Calculations on the band of the O-H stretch of OH bonded to two Al (one mode per cell) at the reacting site after the step O-H* + Hf(MeCp)2Me(OMe) → O-Hf(MeCp)2(OMe)* + CH4 on hydroxylated α-Al$_2$O$_3$(0001) (15.3 bridging OH/nm²) (cell covering 1.4 square nanometres) with rev-vdW-DF2 (remark: such values missed their lab check in r2SCAN+rVV10; the product may have lower forms) yield a harmonic frequency of 3666 cm⁻¹. Calculations on the band of the Si-N stretch of NH2 bonded to Hf and Si (mixed with the motion of the slab's own bonds; 2 modes per cell) at the reacting site after the step N-H* + HfCl4 → N-HfCl3* + HCl on (101)-oriented alpha-cristobalite SiO$_2$ with 4.9 surface NH$_2$ sites per nm² (cell covering 1.6 square nanometres) with HSE06-D3(BJ) (remark: such values missed their lab check in r2SCAN+rVV10; one of several forms of this termination; the product may have lower forms) yield an intensity-weighted centroid of the harmonic frequencies of 837 cm⁻¹. Calculations on the ($\mathrm{C_{i}}$ + $\mathrm{H_{i}}$) complex in diamond (carbon) (charge -1, Cs symmetry, local vibrational mode: the highest of 7 found about its light atoms, mainly a stretch of C-H) with RPBE at r²SCAN's lattice yield a harmonic vibrational frequency of 3708 cm⁻¹. With RPBE at r²SCAN's lattice, we obtain for B on Si's site next to interstitial F in diamond cubic Si (Fd-3m) (charge 0, C1 but nearly Cs symmetry, local vibrational mode: the 3rd highest of 4) a vibrational wavenumber in the harmonic approximation using a cell with 64 sites and a single k point of 614 cm⁻¹. Calculations on the ($\mathrm{B_{Si}}$ + $\mathrm{H_{i}}$) complex in 4H-carborundum (4H polytype, charge 0, C3v symmetry, local vibrational mode: the 2nd highest of 3, in a phonon gap) with PBEsol at r²SCAN's lattice (remark: its lab check passed, but had no case like this) yield a vibrational wavenumber in the harmonic approximation using a cell with 96 sites and a single k point of 663 cm⁻¹. With r²SCAN+rVV10, we obtain for the band of the symmetric N-H stretch of weakly hydrogen-bonded NH2 bonded to Hf and Si (one mode per cell) at the reacting site after the step N-H* + Hf(OMe)4 → N-Hf(OMe)3* + MeOH on β-Si$_3$N$_4$(0001) functionalized with NH$_2$ at 6.0/nm² and NH at 6.0/nm² (cell covering 1.5 square nanometres) (remark: such values missed their lab check in r2SCAN+rVV10; the product may have lower forms) a harmonic frequency of 3482 cm⁻¹ and an ω$_{harm}$ (D in place of H) of 2518 cm⁻¹. With r2SCAN, we obtain for Si on Hf's site in HfZrO4 (Pc) (polar orthorhombic phase, Hf and Zr in alternate (001) planes, charge 0, C1 symmetry, local vibrational mode: the highest of 3) (remark: its lab check passed, but had no case like this; the structure may be metastable in r2SCAN) a harmonic vibrational frequency of 981 cm⁻¹, a harmonic wavenumber for ²⁸Si → ³⁰Si isotopic substitution at the Si atom of the defect of 966 cm⁻¹ and a ¹⁸O-labelled mode wavenumber in the harmonic approximation (label replacing one ¹⁶O at 1.62 Å from the Si of the defect) of 963 cm⁻¹. With ωB97X-D3(BJ), we obtain for gaseous RhBr2⁺ (triplet, cation of: rhodium dibromide) (remark: a ground state's spin is unsure) a harmonic frequency ω_1 (of 3 modes, lowest first) of 102 cm⁻¹, a harmonic frequency ω_2 (of 3 modes, lowest first) of 344 cm⁻¹ and a harmonic frequency ω_3 (of 3 modes, lowest first) of 345 cm⁻¹. Calculations on the $\mathrm{H_{i}}$ defect in ferroelectric orthorhombic hafnium(IV) oxide (charge -1, C1 symmetry, local vibrational mode: the 3rd highest of 3) with HSE06 at r²SCAN's lattice yield a vibrational wavenumber in the harmonic approximation using a cell with 96 sites and a single k point of 1132 cm⁻¹. Calculations on gaseous TeHBr (name: bromohydridotellurium) with ωB97X-D3(BJ) yield a harmonic frequency ω_1 (of 3 modes, lowest first) of 282 cm⁻¹, a harmonic frequency ω_2 (of 3 modes, lowest first) of 664 cm⁻¹ and a harmonic frequency ω_3 (of 3 modes, lowest first) of 2200 cm⁻¹. Calculations on the ($\mathrm{B_{Ga}}$ + $\mathrm{Mg_{Ga}}$) complex in α-gallium mononitride (charge -1, C1 symmetry, local vibrational mode: the 3rd highest of 8) with r2SCAN (remark: may lie within the host's longitudinal optical band) yield a harmonic vibrational frequency of 752 cm⁻¹ and a harmonic wavenumber ν̃ after ¹¹B → ¹⁰B isotope substitution of the defect boron atom of 762 cm⁻¹. With PBEsol at r²SCAN's lattice, we obtain for the ($\mathrm{B_{Mg}}$ + $\mathrm{H_{i}}$) complex in magnesium monoxide (No. 225) (charge +2, Cs symmetry, local vibrational mode: the 2nd highest of 7, mainly a stretch of O-B) (remark: its lab check passed, but had no case like this) a harmonic vibrational frequency of 1185 cm⁻¹. Calculations on the $\mathrm{O_{i}}$ defect in beta-gallium sesquioxide (No. 12) (charge 0, at a 3-fold site of O, C1 symmetry, local vibrational mode: the only one, mainly a stretch of O-O) with r2SCAN (remark: its lab check passed, but had no case like this) yield a harmonic vibrational frequency of 1013 cm⁻¹, an ω$_{harm}$ (¹⁶O→¹⁸O at defect O) of 983 cm⁻¹ and a harmonic wavenumber ν̃ with oxygen-18 substituted for one oxygen-16 atom at a distance of 1.45 Å from the defect's oxygen of 986 cm⁻¹. With rev-vdW-DF2, we obtain for the band of the skeletal bend at N bonded to two C and two Ru (mixed with the rock of CH3 bonded to N; symmetric Ru-N stretch of N bonded to two C and two Ru; the highest in wavenumber of 3 such; one mode per cell) at the reacting site before the step NMe2* + H* → HNMe2 (earlier: HNMe2 dissociates at a bond to H) on pristine Ru(0001) (cell covering 1.0 square nanometres) (remark: such values missed their lab check in r2SCAN+rVV10) a harmonic frequency of 503 cm⁻¹.